Calculated properties

crystal & space group & system & method & remark & result \\
\hline
reaction Ni(tmeda)Cl2* → NiCl2* + tmeda* on Al/Ni-terminated NiAl(110) precovered with 6.1 Cl per nm² & - & 1.64 nm² cell, tmeda: tetramethylethylenediamine & rev-vdW-DF2 & this method missed its lab check on clean surfaces' barriers; the barrier may be too high, as the path starts above the reactants' lowest state; the search may have missed a lower arrangement of the layer; the path may rise further; only an estimate, as no saddle converged & activation barrier from the adsorbed reactant 0.72 eV \\
amorphous In-Ga oxide (In:Ga = 2:1) & - & In atom (neighbours O at 2.10, 2.14, 2.16, 2.16, 2.18 and 2.24 Å; nearest metal Ga at 3.07 Å), defect-free, quenched sample 3 & LAK ΔSCF on r2SCAN geometries & not checked against measurements; a learned potential made the glass & core-level In 3d binding-energy shift (relative to its element's mean in the defect-free film) -0.36 eV \\
near-interface Al-O bond (regular, non-defective) in the Al$_{2}$O$_{3}$/In$_{0.5}$Ga$_{0.5}$As(001) stack with the cation-terminated substrate & - & 1.3 Å into the amorphous Al2O3 from interface 1, the upper cation-terminated (001) face of In0.5Ga0.5As against Al2O3, total charge 0, reaction: among the atoms of Al-O + HCl, a step that breaks In-Cl, O-Al, Al-O and O-H and forms As-In, O-H, Al-O and Al-Cl & HSE06 hybrid DFT & one path at one site in one model; an end point may not be fully relaxed; not checked against measurements & energy of the initial state relative to the neutral site alone and HCl in the gas -0.41 eV; energy of the final state relative to the neutral site alone and HCl in the gas 1.13 eV \\
N dangling bond backed by three Ga, with the N replaced by Se, near the Si$_{3}$N$_{4}$/polar GaN interfaces & - & 1.1 Å inside GaN from interface 2, Si$_{3}$N$_{4}$/GaN on the (000-1) N face & HSE06 hybrid DFT & one site in one model; a metastable level; the carrier is trapped on other atoms nearby; this method missed its lab check & transition level above valence band of GaN (+1/0) 1.25 eV \\
Ta2Si & I4/mcm & free-standing 0.63 nm diameter [100] nanowire, 12 atoms per repeat, as Ta8Si4 & r2SCAN meta-GGA & magnetic here, unlike the bulk, perhaps spuriously & density of states at the Fermi level 0.350 states/(eV atom) \\
amorphous Ga-Zn oxide (Ga:Zn = 1:1) & - & Ga atom (bonded to 4 O; 3.53 Å from the defect) (the lower in coupling of 2 such) at an O vacancy with one H 2.4 Å away (charge -1; as H on metal; the missing O was bonded to 1 Ga and 2 Zn; the metals nearest to the vacant site are Ga at 1.4 Å, Zn at 1.6 Å, Zn at 1.7 Å, Ga at 3.3 Å and Ga at 3.4 Å) & HSE06 on r2SCAN geometries & such values missed their lab check; a learned potential made the glass; metals trap two of the electrons & quadrupole coupling C_Q of ⁷¹Ga -14.2 MHz \\
organosilicate glass (SiCOH) with one methyl group to three Si (modelled as Si30C10O55H30) & - & reaction Si-O + HBr → Si-Br + H-O of one molecule with one Si-O bond, at one 1.65 Å bond picked for a low transition state, with the attacked Si bonded to 3 O and 1 C, and the leaving O to 2 Si at an angle of 122° to the bond & r2SCAN on r2SCAN+rVV10 geometries & the same calculation in r2SCAN+rVV10 missed its lab check on reaction energies; the glass is a bond-switching model & reaction energy (from the free gas and the empty glass, negative if favourable) 0.50 eV \\
reaction RuCp2* + O* → Ru(Cp)* + cyclo[CH(O)CHCHCHCH]* on Ru(10-15) precovered with 8.9 O per nm² & - & A = 1.69 nm² & harmonic transition-state theory on r2SCAN+rVV10//rev-vdW-DF2 & the same calculation in rev-vdW-DF2 missed its lab check on clean surfaces' barriers; the layer rearranges into a higher form than its reference, and a lower one may exist; an adsorbate's ring lies on the surface, and has nearly left its metal; the layer rearranges into a lower form than its reference; the layer has a lower arrangement that the search missed; the barrier may be far too high, as the path may not begin at the reactant's lowest pose; the search may have missed a lower arrangement of the layer; the barrier may be too low, as DFT didn't follow the whole path; a lower path may have been missed; only an estimate, as no saddle converged; may be too fast, as any rise to the separated fragments isn't counted & log10 of the forward rate constant in s⁻¹ (200 °C, per site at unit coverages) -16.0; log10 of the forward rate constant in s⁻¹ (300 °C, per site at unit coverages) -10.8; log10 of the forward rate constant in s⁻¹ (400 °C, per site at unit coverages) -7.2 \\
ordered Ga$_{0.125}$Al$_{0.875}$N & No. 8 & $\mathrm{Ar_{i}}$ defect, alloy with an ordered atomic arrangement & r2SCAN meta-GGA & this charge state isn't settled & distance from the Ar atom to its nearest neighbour, Al (charge -2) 2.09 Å \\
amorphous As2Se3 & - & reaction As-Se + HF → As-F + H-Se of one molecule with one As-Se bond, at one 2.43 Å bond picked for a low product, with the attacked As bonded to 3 Se, and the leaving Se to 2 As at an angle of 88° to the bond & r2SCAN+rVV10 & this method missed its lab check on reaction energies; a learned potential made the glass & reaction energy (from the free gas and the empty glass, negative if favourable) 0.01 eV \\
In at the coincidence-site interface joining Cu(001) to TiN(001) & - & substituting for Cu 0.9 Å from the interface plane, one solute atom per 0.83 nm², matched at 13:9 surface cells, rotated by 33.7°, TiN strained by 1.5% and 1.5% & r2SCAN meta-GGA & not checked against measurements; an idealized interface, with no sites tried inside the TiN & segregation energy from a substitutional site in bulk Cu (negative if bound) -0.31 eV \\
m-phase HfO$_{2}$ (P21/c) containing magnesium at 3.12% and niobium at 6.25% of all cations & - & no applied stress, one SQS realization with cell contents Hf$_{29}$Nb$_{2}$MgO$_{64}$ & r2SCAN+rVV10 & - & effective coordination number of O 3.4; mean bond length of O 2.119 Å \\
hexagonal La$_{2}$O$_{3}$ & - & $\mathrm{Al_{La}}$-$\mathrm{Al_{La}}$, charge +1, spin 1/2, about C1 symmetry, nucleus: Al with 4 O at 1.77 to 1.85 Å and 1 Al at 2.65 Å, part of the defect, 3.35 Å from the atom with the most spin & DD-PBE0 on HSE06 geometries & the isotropic part lacks core polarization & isotropic ²⁷Al hyperfine coupling a -1.72 MHz; axial ²⁷Al hyperfine coupling b (A∥ = a + 2b) 0.50 MHz \\
amorphous phase of In-Ga-Zn-O with 2:3:1 cation stoichiometry & - & Zn atom (neighbours O at 1.88, 1.90, 1.94 and 2.31 Å; nearest metal In at 3.09 Å), pristine structure from quench run 5 & r2SCAN ΔSCF & not checked against measurements; a learned potential made the glass & core-level Zn 2p binding-energy shift (relative to its element's mean in the defect-free film) 0.34 eV \\
double-layer MoSSe with AbA BcB stacking order and Se-terminated outer surfaces (planes Se, Mo, S, S, Mo, Se) & - & out-of-plane pressure of 2 GPa, stacking labeled bottom to top, anions in uppercase & r2SCAN+rVV10 & not checked against measurements & theoretical band gap 0.8 eV \\
fluorinated m-HfO$_{2}$(-111) at a coverage of 18.3 F atoms nm⁻² & - & surface Hf atom (bonded to 6 F, and to N of the adsorbate; 0.2 Å below the adsorbate-free surface's top heavy atom) beside intact adsorbed HfCp(NMe2)3, θ = 0.76 nm⁻² & r2SCAN ΔSCF on r2SCAN+rVV10 geometries & its lab check passed, but had no case like this; the surface is metastable, as it has a lower form; a bond of the surface opens; less sure, as electrons probably drifted into a level that the hole pulls down; less sure for a transition metal in a compound & core-level Hf 4f7/2 binding-energy shift (relative to the substrate's own line) 1.38 eV; final-state (screening) part of the Hf 4f7/2 shift (relative to the substrate's own line) 0.34 eV \\